First-principles data

We ran r²SCAN on CoNi<sub>3</sub>Ga<sub>4</sub>Ge<sub>4</sub> in No. 121 (-1.2% uniaxial strain along [110]) and found that its lowest optical phonon at the zone centre (negative if imaginary) is 98.92 cm⁻¹.
We ran PET-MAD-S 1.6 (machine-learned potential) on HfTi<sub>2</sub>In in No. 123 and found that its lowest optical phonon at the zone centre (negative if imaginary) is 126.1 cm⁻¹.
We ran HSE06 on AgHg<sub>2</sub>Cu<sub>3</sub> in No. 164 and found that its lowest optical phonon at the zone centre (negative if imaginary) is 52.90 cm⁻¹.
We ran r²SCAN on RbGaPH in P63mc (on the lattice of RbAlPH) and found that its lowest optical phonon at the zone centre (negative if imaginary) is 58.23 cm⁻¹, its mean electronic relative permittivity is 5.812, its long-wavelength refractive index (mean over directions) is 2.411 and its birefringence (extraordinary less ordinary index) is -0.496.
When MgCd<sub>2</sub>HgSe<sub>4</sub> in No. 121 (+1.2% biaxial strain in the (001) plane) is calculated with HSE06, the lowest optical phonon at the zone centre (negative if imaginary) is 39.12 cm⁻¹.
We ran r²SCAN on IrPt4 in I4/m (-1% uniaxial strain along [110]) and found that its lowest optical phonon at the zone centre (negative if imaginary) is 97.68 cm⁻¹.
We ran GGA-PBEsol on Ba<sub>4</sub>Zn<sub>2</sub>As<sub>3</sub>P in No. 8 and found that its lowest optical phonon at the zone centre (negative if imaginary) is 64.21 cm⁻¹.
When Cs<sub>2</sub>TlVSe<sub>4</sub> in No. 121 (-2.25% uniaxial strain along [110]) is calculated with r²SCAN, the lowest optical phonon at the zone centre (negative if imaginary) is 30.50 cm⁻¹.
We ran MACE-MPA-0 (machine-learned potential) on MoZrCrRu in No. 99 and found that its lowest optical phonon at the zone centre (negative if imaginary) is 86.50 cm⁻¹.
We ran GGA-PBEsol on BeZn<sub>3</sub>Hg<sub>2</sub>S<sub>5</sub>Se in No. 8 and found that its lowest optical phonon at the zone centre (negative if imaginary) is 17.04 cm⁻¹.
We ran PET-OMAD-S+D3(BJ) (machine-learned potential) on LiLaNBr in R3m and found that its lowest optical phonon at the zone centre (negative if imaginary) is 33.46 cm⁻¹, its mean lattice thermal conductivity at 300 K is 2.183 W/(m K), its lattice thermal conductivity across the c axis at 300 K is 2.924 W/(m K), its lattice thermal conductivity along the c axis at 300 K is 0.701 W/(m K) and its mean lattice thermal conductivity at 300 K with a single isotope of each element is 2.194 W/(m K).
We ran r²SCAN on TaP (tantalum monophosphide) in No. 109 and found that its lowest optical phonon at the zone centre (negative if imaginary) is 142.2 cm⁻¹.